Simulation summary

Formula	Symmetry	Case	Functional	Remark	Result
BaAg2SiSe4	I-42m	-	a fit to the RPA's screening (on r2SCAN's bands)	-	reciprocal screening length 1.24 Å⁻¹
Zr₃C₂Te	#164	-	DFT-r2SCAN	-	elastic shear modulus 98 GPa; E 245 GPa
Gd2Mn2O7	Ima2	(010) surface	DFT-r2SCAN	-	IP 5.4 eV
Tl₂CuVTe₄	#70	-	r2SCAN+rVV10	-	formation enthalpy -0.3 eV atom⁻¹
Ag₃₂Cu₁₅Ge₂O₄(PO₄)₁₅	#1	-	DFT-r2SCAN	-	density 6.09 g/cc; energy relative to competing phases 94 meV/atom; cohesive energy Ec 4.28 eV atom⁻¹
TiSi₁₅Se₁₆S₁₆	#1	-	vdW-DF3-opt2	-	net spin moment 0.0 μ_B/atom
Ta₇B₂C₆(101̄3) surface	#164	-	DFT-r2SCAN	-	surface energy σ 2.1 J/m^2
Ni₆B₅	#62	-	DFT-r2SCAN	-	density 7.56 g/cc; energy relative to competing phases 10 meV/atom; cohesive energy Ec 5.61 eV atom⁻¹; total DOS at the Fermi energy 0.46 per eV per atom
SrMgSiO₄	#62	-	r2SCAN+U ΔSCF, scaled to measurement	-	estimated lowest 4f→5d absorption energy of Ce³⁺ 3.45 eV
Li₆O₂Te	#59	-	DFT-HSE06	-	calculated bandgap energy 2.2 eV
Sr₁₆Zr₇PoO₃₂	#2	-	r2SCAN0	-	density 5.31 g/cc
K₂SbOF₅	#12	-	r2SCAN+rVV10	-	net spin moment 0.0 μ_B/atom
Na₂S₂O₇(001) surface	#5	-	DFT-r2SCAN	perhaps lowered by a distortion	surface energy σ 0.3 J/m^2
CdSbP	#5	-	r2SCAN+rVV10	-	density 5.58 g/cc; energy relative to competing phases 64 meV/atom; cohesive energy Ec 2.60 eV atom⁻¹
MoBTe3	P-3m1	start: r²SCAN	GW (G0W0 from r2SCAN)	-	calculated bandgap energy 1.2 eV
chalcopyrite BeGeP₂(100) surface	-	slab: large	the study of adsorption in HSE06+D4 (starting from r2SCAN's structures)	-	E_ads of CO (HSE06+D4) -1.16 eV
Au2ThBr4Cl2	P42/mnm	-	r2SCAN+rVV10	-	calculated bandgap energy 1.9 eV
SnSeS	#216	-	r2SCAN+rVV10	-	bulk modulus 44 GPa
Zr₂₅Te₄₈	#10	-	DFT-r2SCAN	-	calculated bandgap energy 0.0 eV
Tl₂ThBr₆	#14	-	r2SCAN+rVV10	-	net spin moment 0.0 μ_B/atom
Ca₇Cu₁₆NiO₃₂	#3	-	r2SCAN+U	-	bulk modulus 131 GPa
Ba₂TiSnO₆	#225	-	the study of doping limits (r2SCAN, against HSE06's band edges)	-	p-type doping limit above the VBM 0.94 eV; n-type Fermi-level limit below EC 0.89 eV
Zn₄GaAlAs₂Se₄	#5	-	r2SCAN with spin-orbit coupling	-	r2SCAN overall share of valence-band-edge spins along a single axis 99 %; r2SCAN spin splitting at the conduction band minimum 0.000 meV; r²SCAN linear spin-splitting constant α_CBM 0.02 eV Å; Rashba-like share of the spin pattern at the bottom of the conduction band (r2SCAN meta-GGA) 0.00 %; r2SCAN VBM valley splitting 0.000 meV
Co₂Zr₂₅Br₄₈(0001) surface	#160	-	r2SCAN+rVV10	-	surface energy σ 0.1 J/m^2